According to r2SCAN, NaAlS₂ [P-3m1] has a formation energy per atom of -1.37 eV atom⁻¹. At the r2SCAN level, Sc₂ZrGe₂ [P4/mbm] shows a formation energy per atom of -0.80 eV atom⁻¹. At the r²SCAN+rVV10 level, HgHfCl₆ [R-3] shows a formation energy per atom of -1.65 eV atom⁻¹. According to r2SCAN, NaMn(CN)₃ [R-3] has a formation energy per atom of -0.12 eV atom⁻¹. At the r²SCAN+rVV10 level, I₃Br₂Cl [Cmcm] shows a formation energy per atom of -0.12 eV atom⁻¹. At the r²SCAN+U level, CsCoO₂ [C2/c] shows a formation energy per atom of -1.31 eV atom⁻¹. According to r²SCAN+rVV10, Li5ZnSnSb [R3m] has a formation energy per atom of -0.53 eV atom⁻¹. At the r2SCAN level, La₂MgAl₂ [Cmmm] shows a formation energy per atom of -0.33 eV atom⁻¹.